DFT-PBE gives Ti3GeAs4O2 (P1) an avg. NN distance (Ti) of 1.805 Å.